First-principles data

## Ga2CrSbTe3 [#160]
r²SCAN+rVV10 results
remark: the magnetic order is undecided
largest atom-resolved magnetic moment: 3.24 μ_B
spontaneous magnetization: 0.18 T
min(E_non-FM) − EFM: -0.2 meV per magnetic atom

## NiMn2Cl6 [#10]
r²SCAN+U+rVV10 results
remark: the magnetic order is undecided
largest atom-resolved magnetic moment: 4.47 μ_B
spontaneous magnetization: 0.49 T
min(E_non-FM) − EFM: -25 meV per magnetic atom

## nickel oxide [#194]
HSE results
largest atom-resolved magnetic moment: 1.67 μ_B
spontaneous magnetization: 0.00 T
min(E_non-FM) − EFM: -82 meV per magnetic atom
lab value: NiO (Fm-3m): ordered moment 2 μB (for Ni, bulk)

## KCuCoF7 [Pc]
r²SCAN+U results
largest atom-resolved magnetic moment: 3.08 μ_B
spontaneous magnetization: 0.00 T

## Mn3FeF10 [#2]
GGA-PBE results
largest atom-resolved magnetic moment: 3.84 μ_B
spontaneous magnetization: 0.55 T
min(E_non-FM) − EFM: -98 meV per magnetic atom

## V2O3F [#74]
r²SCAN+U results
largest atom-resolved magnetic moment: 1.47 μ_B
spontaneous magnetization: 0.56 T
min(E_non-FM) − EFM: 11.6 meV per magnetic atom

## MoIBr2 [Cmcm]
r²SCAN+U+rVV10 results
largest atom-resolved magnetic moment: 2.27 μ_B
spontaneous magnetization: 0.00 T
min(E_non-FM) − EFM: -114 meV per magnetic atom

## Th4SnI4 [#72]
r²SCAN+rVV10 results
largest atom-resolved magnetic moment: 0.05 μ_B
spontaneous magnetization: 0.01 T
abs(P(EF)): 16 %

## Cs3Co2O5 [Cm]
r²SCAN+U results
remark: the magnetic order is undecided
largest atom-resolved magnetic moment: 2.87 μ_B
spontaneous magnetization: 0.05 T
min(E_non-FM) − EFM: -290 meV per magnetic atom

## Li3Fe2PdF12 [#35]
r²SCAN+U results
remark: the magnetic order is undecided
largest atom-resolved magnetic moment: 4.06 μ_B
spontaneous magnetization: 0.06 T
min(E_non-FM) − EFM: -50 meV per magnetic atom

## Zr6CoAl2 [#189]
r²SCAN results
remark: the magnetic order is undecided
largest atom-resolved magnetic moment: 0.11 μ_B
spontaneous magnetization: 0.08 T
abs(P(EF)): 12 %
min(E_non-FM) − EFM: 2 meV per magnetic atom

## LiCo2BO4 [#121]
r²SCAN results
largest atom-resolved magnetic moment: 2.32 μ_B
spontaneous magnetization: 0.00 T
min(E_non-FM) − EFM: -64 meV per magnetic atom